Simulation summary

compound, case, method, remark, "+2/0 transition level depth below the conduction band edge, from the global-minimum site of each charge state [eV]"
an O vacancy in amorphous InGaZnO4 of low density (5.24 g/cm³), 168-atom sample no. 4, HSE06 (relaxed in HSE06), a learned potential made the glass; not checked against measurements; the RPA puts such levels lower in energy, -0.12